First-principles data

- Mo(110) (clean surface), ordered monolayer of the sulfonic acid C8H18O3S (R-SO3H → RSO3* + ½ H2, R = octyl), packing density 4.09 molecules/nm², 2 per supercell: optB88-vdW on rev-vdW-DF2 geometries (remark: not checked against measurements; noisy by about 0.05 eV) work function Φ of the uncoated substrate 4.85 eV